DFT results

Formula, Symmetry, System, Functional, Remark, Result
CoZn2, P-3m1, -, HSE, -, calculated E_gap 0.00 eV
tetragonal LiClF₄, #82, -, GGA-PBEsol, -, average electronic part of the relative permittivity 2.218; long-wavelength refractive index n∞ averaged over polarisation directions 1.489; refractive index difference ne − no -0.291
cubic Al₃Co₄Si₄, #217, -, MACE-MPA-0 (machine-learned potential), -, mean atomic volume 14.0 Å³/atom
face-centered cubic Au, -, "uniaxial strain ∥ [110]: +3%, transverse dimensions constant", GGA-PBEsol, doubtful, energy relative to the unstrained structure 9.342 meV per atom
TaGa, P21/m, -, rMS-RPBEl, -, mean atomic volume 16.2 Å³/atom
tetragonal CsLiZnO₂, #119, -, r²SCAN, -, enthalpy of formation -1.71 eV atom⁻¹
cubic Na₂LiSb, #216, -, GGA-PBEsol, without LO-TO splitting, highest optical phonon frequency at Γ 250 cm^-1
cubic SrGeF₆, #225, -, HISS, -, mean atomic volume 18.5 Å³/atom
tetragonal LaCu₄In₂, #139, -, GGA-PBEsol, -, enthalpy of formation -0.18 eV atom⁻¹
monoclinic Sn₂Ge₂S₂TeSe, #6, -, LDA, -, enthalpy of formation -0.30 eV atom⁻¹
Sc3Ni2Zn, P4/mmm, -, r²SCAN, -, mean atomic volume 16.5 Å³/atom
monoclinic SrPd₂In₅, #12, at the lattice parameters of SrCu₂In₅, GGA-PBEsol, -, min. optical phonon freq. at Γ (imag. as negative) 48.24 cm^-1
cubic VRu₃, #221, -, MACE-MPA-0 (machine-learned potential), -, bulk modulus B0 262 GPa
orthorhombic BiNbO₄, #36, under biaxial strain of +2% in the (001) plane, GGA-PBEsol, -, min. optical phonon freq. at Γ (imag. as negative) -211.1 cm^-1; average electronic part of the relative permittivity 6.650; long-wavelength refractive index n∞ averaged over polarisation directions 2.579
tetragonal W₄Ag, #87, -, PET-OMAD-S (machine-learned potential), -, min. optical phonon freq. at Γ (imag. as negative) 129.0 cm^-1
orthorhombic Ba₄Pt₂ZnCuSb₄, #44, under uniaxial strain of -3% in the [001] direction, r2SCAN+D3(BJ)-ATM, -, mean atomic volume 29.3 Å³/atom